Formula	Symmetry	System	Method	IP [eV]
monoclinic potassium nitrite	P21/c, #14	(001) face, 16.8 Å slab	DFT (PBEsol)	5.12